{"compound": "COTe", "space_group": "R3m, rhombohedral", "method": "HSE06+D3", "lattice constant a [Å]": 7.056, "lattice parameter c [Å]": 6.309, "mass density [g/cc]": 2.850, "mean nearest-neighbour (NN) spacing [Å]": 1.413, "shortest C–neighbor distance in the first coordination shell [Å]": 1.156, "maximum first-shell C–neighbour separation r_max [Å]": 1.156}
{"compound": "Be₃Cd₂Te₅", "space_group": "I4̄m2, tetragonal", "method": "HSE06", "lattice constant a [Å]": 4.186, "lattice parameter c [Å]": 30.90, "mass density [g/cc]": 5.460, "mean nearest-neighbour (NN) spacing [Å]": 2.543}
{"compound": "Cu2Ag", "space_group": "P63/mmc", "method": "r2SCAN", "lattice constant a [Å]": 4.319, "lattice parameter c [Å]": 5.112, "mass density [g/cc]": 9.449, "mean nearest-neighbour (NN) spacing [Å]": 2.514, "smallest separation between any silver atom and another atom [Å]": 2.494}
{"compound": "ordered In₀.₈₇₅Ga₀.₁₂₅Sb", "space_group": "P4̄m2, tetragonal", "system": "+0.8% uniaxial deformation along [110]", "method": "r2SCAN", "lattice constant a [Å]": 4.614, "lattice parameter c [Å]": 25.96, "mass density [g/cc]": 5.552, "mean nearest-neighbour (NN) spacing [Å]": 2.813, "shortest Ga–neighbor distance in the first coordination shell [Å]": 2.721, "maximum first-shell Ga–neighbour separation r_max [Å]": 2.721}
{"compound": "Sn₂AuNi₃Sb", "space_group": "Cm, monoclinic", "system": "ε_biax = +1% in the (001) plane", "method": "r2SCAN", "lattice constant a [Å]": 12.13, "length of lattice vector b [Å]": 4.083, "lattice parameter c [Å]": 5.222, "mass density [g/cc]": 9.916, "mean nearest-neighbour (NN) spacing [Å]": 2.572, "shortest Au–neighbor distance in the first coordination shell [Å]": 2.613}
{"compound": "ordered In₀.₅Ga₀.₅Se₀.₂₅Te₀.₇₅", "space_group": "R3m, rhombohedral", "system": "ε_biax = -3.6% in the (0001) plane", "method": "r2SCAN", "lattice constant a [Å]": 4.078, "lattice parameter c [Å]": 42.78, "mass density [g/cc]": 6.717, "mean nearest-neighbour (NN) spacing [Å]": 2.919, "shortest In–neighbor distance in the first coordination shell [Å]": 2.818, "maximum first-shell In–neighbour separation r_max [Å]": 3.064}
{"compound": "ZrIn₂Se₃", "space_group": "P2₁/m, monoclinic", "method": "r2SCAN+rVV10", "lattice constant a [Å]": 8.135, "length of lattice vector b [Å]": 3.862, "lattice parameter c [Å]": 10.47, "mass density [g/cc]": 5.685, "mean nearest-neighbour (NN) spacing [Å]": 2.775, "cell angle beta (conventional cell) [deg]": 97.77}
{"compound": "Ir₂SrP₂", "space_group": "I4/mmm, tetragonal", "system": "-1.5% uniaxial deformation along [110]", "method": "r2SCAN", "lattice constant a [Å]": 3.917, "lattice parameter c [Å]": 12.09, "mass density [g/cc]": 9.559, "mean nearest-neighbour (NN) spacing [Å]": 2.531, "shortest Sr–neighbor distance in the first coordination shell [Å]": 3.240, "maximum first-shell Sr–neighbour separation r_max [Å]": 3.602}